With r²SCAN+U shifted to the HSE06 gap, we obtain for Na3CeY2O6 [C2/m] a refractive index at 589 nm (perpendicular to the ab plane) of 1.77, a refractive index at 589 nm (along a) of 1.88 and a refractive index at 589 nm (along b) of 1.88.

With DFT (r2SCAN), we obtain for orthorhombic Er2Ni2Ga [Immm] a unscreened plasma energy of free electrons of 4.12 eV, a least unscreened plasma energy over polarisations of 2.72 eV, a lowest plasmon of 14.45 eV, a plasmonic quality −ε1/ε2 at 633 nm of 0.08, a sunlight absorbed by an opaque piece of 40 % and a daylight through a 10 nm film of 25 %.

Calculations on monoclinic CoCrO4·H2O [C2/c] with r²SCAN+U shifted to the HSE06 gap yield a refractive index at 589 nm (at 7° from c) of 2.16, a refractive index at 589 nm (along b) of 2.29 and a refractive index at 589 nm (nearly perpendicular to the bc plane) of 2.40.

Calculations on monoclinic MnN2Br2 [C2/m] with r²SCAN+rVV10 yield an electron mass within layers of 3.7 m_e, an electron density of states mass of 11 m_e, an effective density of conduction states at 300 K of 8.7e+20 per cm³, a distance to the next conduction band of its spin of 0.00 eV, a hole mass of 2.6 m_e and a hole mass within layers of 1.7 m_e.

Calculations on rhombohedral Ca4Rh9Ga5 [R-3m] with DFT (r2SCAN) yield an interband ε2 (0.5 eV) of 74, an interband ε2 (0.75 eV) of 58, an interband ε2 (1 eV) of 46, an interband ε2 (1.25 eV) of 36, an interband ε2 (1.5 eV) of 29 and an interband ε2 (2 eV) of 19.

Calculations on tetragonal TaCl4F [I-4] with r²SCAN+rVV10 yield a computed least direct gap of 3.46 eV and a computed band gap with spin-orbit coupling of 3.35 eV.

Experimentally, CaSeO4 (tetragonal, I41/a) has a density of 3.93 g/cm³. Calculations on orthorhombic calcium selenate [Cmcm] with DFT (r2SCAN) yield a shear modulus of 29.2 GPa, a Young's modulus of 75.5 GPa, a Poisson ratio of 0.30, a density of 3.64 g/cm³, a hydrostatic bulk modulus of 61.2 GPa and a universal anisotropy index of 2.7.

With DFT (r2SCAN), we obtain for MgIrAs [P-62m] a plasma frequency of 4.44 eV, a rms Fermi velocity of 7.37 ×10⁵ m/s, a resistivity times mean free path of 19.8 ×10⁻¹⁶ Ω m², a lowest plasma frequency of 1.68 eV, a highest plasma frequency of 7.31 eV and a resistivity times mean free path along best axis of 7.48 ×10⁻¹⁶ Ω m².

Calculations on triclinic C12H13F3N2O5 [P1] with r²SCAN with spin–orbit coupling yield a valence spin splitting of 0.00 meV and a conduction spin splitting of 0.00 meV.

Calculations on monoclinic Mg2Pd3 [C2/m] with DFT (r2SCAN) yield a plasma frequency of 5.11 eV, a rms Fermi velocity of 7.95 ×10⁵ m/s, a resistivity times mean free path of 15.8 ×10⁻¹⁶ Ω m², a lowest plasma frequency of 4.74 eV, a highest plasma frequency of 5.61 eV and a resistivity times mean free path along best axis of 13.1 ×10⁻¹⁶ Ω m².

Calculations on orthorhombic RbLi2Be2H7 [Pnma] with DFT (r2SCAN) yield a volume of 11.2 Å³/atom.

Calculations on monoclinic C4H10Cl4S2Te [P21] with r²SCAN+rVV10 yield a mean electron mass of 2.10 m_e.